{"compound": "V8N", "space_group": "P4_2/mnm, tetragonal", "system": "(100) slab, 17.2 Å film", "method": "HISS", "N(E) within ~0.2 eV of E_F [states/eV per atom]": 0.653}
{"compound": "Cs2AgCuO4", "space_group": "Amm2, orthorhombic", "system": "(010) slab, 13.0 Å film", "method": "HISS", "E_vac − E_VBM [eV]": 5.44}
{"compound": "ordered Sc0.5In0.125Ga0.375N", "space_group": "P3m1, trigonal", "system": "neutral nitrogen vacancy defect (site 3 of 8), 48-atom cell", "method": "DFT (r2SCAN)", "average outward displacement of the defect's nearest neighbors [Å]": 0.029, "maximum host-atom displacement [Å]": 0.044}
{"compound": "Pt5Cu", "space_group": "C2/m, monoclinic", "system": "(110) slab, 10.7 Å film", "method": "PET-OMat-S (machine-learned potential)", "surface energy σ [J/m^2]": 1.79}
{"compound": "ordered In0.875Al0.125N", "space_group": "P3m1, trigonal", "system": "neutral nitrogen vacancy defect (site 1 of 8), 48-atom cell, from the pure elements", "method": "DFT (PBEsol)", "formation energy E_f [eV]": 1.55}
{"compound": "palladium phosphide sulfide (PdPS)", "space_group": "P2_13, cubic", "method": "DFT (r2SCAN)", "cell length a [Å]": 5.856}
{"compound": "Tl3BO3", "space_group": "P63/m", "system": "neutral O vacancy, 28-atom cell", "method": "DFT (r2SCAN)", "average outward displacement of the defect's nearest neighbors [Å]": 0.012, "maximum host-atom displacement [Å]": 0.296}
{"compound": "PdCu5Zn6", "space_group": "Cmmm, orthorhombic", "method": "DFT (r2SCAN)", "cell length a [Å]": 3.838, "lattice parameter b [Å]": 11.55, "unit cell dimension c [Å]": 6.899}
{"compound": "NbW2Mo3", "space_group": "Cmmm, orthorhombic", "system": "(100) slab, 9.0 Å film", "method": "HSE12s+SOC", "N(E) within ~0.2 eV of E_F [states/eV per atom]": 0.561}
{"compound": "BaCu2AgIn", "space_group": "I4mm, tetragonal", "method": "DFT (r2SCAN)", "computed electronic band gap [eV]": 0.00}
{"compound": "Sc2MnFeCGe2", "space_group": "Cm, monoclinic", "method": "DFT (PBEsol)", "net magnetic moment μ [Bohr magnetons per atom]": 0.18}
{"compound": "GdCrO3", "space_group": "Pnma", "system": "(100) surface, 11.0 Å film", "method": "MACE-MPA-0+D3(BJ) (machine-learned potential)", "remark": "not the ground state", "surface energy σ [J/m^2]": 1.86}
{"compound": "antimony sulfobromide (SbSBr)", "space_group": "Pnma, orthorhombic", "expt.": "band gap = 2.22 eV (SbSI type)", "method": "HSE06+D3(BJ)", "computed largest gap near E_F [eV]": 2.402, "computed energy of the lowest unoccupied state relative to the highest occupied state [eV]": 2.402}
{"compound": "CsCo2P2", "space_group": "I4/mmm", "system": "(101) surface, 14.1 Å film", "method": "DFT (PBEsol)", "WF [eV]": 3.95}
{"compound": "ScCoH3", "space_group": "Cmcm, orthorhombic", "method": "HSEsol", "N(E) within ~0.4 eV of E_F [states/eV per atom]": 0.102}
{"compound": "Pd25Ge9", "space_group": "P-3, trigonal", "system": "substitutional silicon on the germanium site (8-fold site), 1 in 9", "method": "DFT (r2SCAN)", "ΔE_sub [eV]": -0.60}
{"compound": "SrAgBiSe3", "space_group": "P2_1/m, monoclinic", "system": "substitutional tin on the bismuth site, 1 in 4", "method": "DFT (PBEsol)", "remark": "doubtful", "ΔE_sub [eV]": 0.36}
{"compound": "ZrPd7As2", "space_group": "I4/mmm, tetragonal", "method": "hybrid DFT (HSE06)", "remark": "doubtful: it includes the strain energy of another functional's geometry", "formation enthalpy [eV atom⁻¹]": -0.72}
{"compound": "SrNi4P2", "space_group": "P4_2/mnm, tetragonal", "system": "(001) slab, 5.2 Å film", "method": "DFT (r2SCAN)", "surface energy σ [J/m^2]": 1.33}
{"compound": "CaAu2Al", "space_group": "R-3m", "system": "(11-20) surface, 6.7 Å film", "method": "DFT (r2SCAN)", "surface energy σ [J/m^2]": 0.95}
{"compound": "Ga3Al4As6Sb", "space_group": "Imm2, orthorhombic", "system": "neutral gallium vacancy defect (site 2 of 3), 28-atom cell", "method": "hybrid DFT (HSE06)", "computed largest gap near E_F [eV]": 0.948, "computed energy of the lowest unoccupied state relative to the highest occupied state [eV]": 0.000}
{"compound": "Pb2VO4", "space_group": "I4/mmm, tetragonal", "method": "DFT (r2SCAN)", "net magnetic moment μ [Bohr magnetons per atom]": 0.14}
{"compound": "CuCd2GaS4", "space_group": "Cm, monoclinic", "system": "(010) slab, 5.8 Å film", "method": "HSE03", "E_vac − E_VBM [eV]": 5.55}
{"compound": "Ba2RuO2Se2", "space_group": "C2/m, monoclinic", "system": "(010) slab, 6.0 Å film", "method": "r²SCAN+D3(BJ)-ATM", "remark": "doubtful: it includes the strain energy of another functional's geometry", "surface energy σ [J/m^2]": 0.82}